{"formula": "STeW", "sg": "No. 160", "case": "at 1.5 GPa", "xc": "r2SCAN+D3(BJ)", "volumetric change [%]": -2.882}
{"formula": "Cu₄S₃Se₃Zr₂", "sg": "No. 8", "xc": "PET-MAD-S 1.6 (machine-learned potential)", "remark": "without LO-TO splitting", "highest phonon wavenumber at q = 0 (without LO–TO splitting) [1/cm]": 365}
{"formula": "Ag₄S₇Te", "sg": "No. 1", "case": "+3.6% biaxial (001) strain at constant perpendicular cell length", "xc": "TASK", "computed energy band gap [eV]": 2.13}
{"formula": "Ag5Cu", "sg": "Pmmm", "xc": "SG4", "volume [Å³/atom]": 15.8}
{"formula": "Tl2Ga2AlN5", "sg": "R3m", "xc": "r2SCAN", "remark": "without LO-TO splitting", "highest phonon wavenumber at q = 0 (without LO–TO splitting) [1/cm]": 753}
{"formula": "AsCu₃S₄", "sg": "No. 215", "case": "under biaxial strain of +2% in the (111) plane", "xc": "r2SCAN", "unit-cell edge length a [Å]": 5.304, "density [g/cm³]": 4.387, "average distance from each atom to its closest neighbor [Å]": 2.279, "shortest S–neighbor distance in the first coordination shell [Å]": 2.276, "largest S–ligand distance in the first coordination shell [Å]": 2.336, "strain along the (111) plane normal [%]": -1.489, "measured": "unstrained AsCu3S4 (enargite, Pmn21): density 4.51 g/cm³ (natural mineral, minor Fe and Zn)"}
{"formula": "AcAg₂BS₃Se", "sg": "No. 1", "xc": "vdW-DF2", "volume [Å³/atom]": 23.0}
{"formula": "Ru2Ga3", "sg": "I4/mmm", "xc": "PBEsol", "in-plane ρλ product [10⁻¹⁶ Ω m²]": 11.65, "c-axis resistivity–mean free path product [10⁻¹⁶ Ω m²]": 18.58, "Voigt-Reuss-Hill Poisson ratio ν_VRH": 0.330, "isotropic aggregate V_P [km/s]": 5.377, "polycrystalline transverse sound velocity [km/s]": 2.706, "Debye temperature derived from elastic moduli [K]": 377.9}
{"formula": "CuZnSn2O6", "sg": "R3", "xc": "TASK", "remark": "doubtful: the cell's symmetry or starting geometry may have kept it from a lower structure", "near-Fermi-level density of states (DOS, window half-width ≈ 0.2 eV) [states/eV per atom]": 0.430, "spin polarization near the Fermi level [%]": -100}
{"formula": "Cl₂I₄K₂Ti", "sg": "No. 12", "xc": "r2SCAN", "density [g/cm³]": 3.626, "average distance from each atom to its closest neighbor [Å]": 2.741, "unit-cell edge length a [Å]": 12.75, "lattice constant b [Å]": 8.067, "c-axis lattice parameter [Å]": 8.038, "β (conventional cell) [°]": 128.7}
{"formula": "HfLa₂MgO₆", "sg": "No. 148", "xc": "HISS", "computed energy band gap [eV]": 7.09}
{"formula": "Ag₂BeBr₄", "sg": "No. 121", "xc": "HSE06", "CBM effective mass [m₀]": 0.32}
{"formula": "AuCu5", "sg": "P-62m", "xc": "MS-B86bl", "volume [Å³/atom]": 12.5}
{"formula": "Co₂Ge₂ScZn", "sg": "No. 164", "xc": "MACE-MPA-0 (machine-learned potential)", "remark": "without LO-TO splitting", "highest phonon wavenumber at q = 0 (without LO–TO splitting) [1/cm]": 230}
{"formula": "Cd2HgSeTe2", "sg": "Cm", "case": "+3.38% shear strain between [001] and [010]", "xc": "r2SCAN", "strain energy [meV per atom]": 2.421, "shear stress [GPa]": 0.693}
{"formula": "MgSeTe₄Zn₄", "sg": "No. 44", "xc": "PBEsol", "enthalpy of formation [eV per atom]": -0.51}
{"formula": "AsF₅K₂O", "sg": "No. 107", "xc": "r2SCAN+D4", "enthalpy of formation [eV per atom]": -2.56}
{"formula": "Ir₈Mn", "sg": "No. 139", "xc": "HSEsol", "volume [Å³/atom]": 13.7}
{"formula": "AgF₈Y₂", "sg": "No. 12", "xc": "LDA", "volume [Å³/atom]": 13.5}
{"formula": "MgN₄SnY₂", "sg": "No. 121", "xc": "HSE12s", "computed minimum direct energy gap [eV]": 3.060, "hole effective mass (harmonic mean over directions) [m₀]": 1.784, "Hill shear modulus [GPa]": 40.11, "VRH-averaged elastic modulus E [GPa]": 108.5, "single-crystal elastic constant C11 [GPa]": 157.9, "single-crystal elastic constant C12 [GPa]": 104.8}
{"formula": "CaPdAlSi2", "sg": "I-4m2", "xc": "HSE12s", "volume [Å³/atom]": 17.6}
{"formula": "AuTa", "sg": "No. 129", "xc": "rev-vdW-DF2", "remark": "without LO-TO splitting", "highest phonon wavenumber at q = 0 (without LO–TO splitting) [1/cm]": 180}
{"formula": "BrHf₂I₃Se₄", "sg": "No. 1", "xc": "r2SCAN+D3(BJ)-ATM", "volume [Å³/atom]": 31.6}
{"formula": "S₃Se₂TeTi₃", "sg": "No. 146", "case": "at 0.5 GPa", "xc": "HSE06+D3(BJ)", "computed energy band gap [eV]": 0.00}